{"compound": "Mn3CoB4", "space_group": "Pm", "method": "r2SCAN meta-GGA", "hyperbolic window width ΔE [eV]": 0.00, "chroma": 6, "CIELAB L*": 80, "CIE a*": 0.00, "b* (yellowness/blueness)": 6, "smallest principal value of ħω_p [eV]": 2.61}
{"compound": "orthorhombic Ta8B11", "space_group": "Imm2", "method": "r2SCAN meta-GGA", "hyperbolic window width ΔE [eV]": 0.00, "chroma": 2, "CIELAB L*": 77, "CIE a*": 0.00, "b* (yellowness/blueness)": 2, "plasma frequency anisotropy ωp,mid/ωp,max along the principal axes": 0.90}